Q: What does optB86b-vdW give for In2Ga4As3NSb2 [P1] (remark: doubtful: it includes the strain energy of another functional's geometry)?
A: The energy of mixing from InGa2As2Sb and InGa2N2Sb in the Cm structure is 12.16 meV/atom.